Task: estimate the r²SCAN+D3(BJ) result for the $\mathrm{Sn_{Zn}}$ defect in orthorhombic perovskite GeO$_3$Zn (1 in 8).
Answer: substitution energy E$_{sub}$ 3.17 eV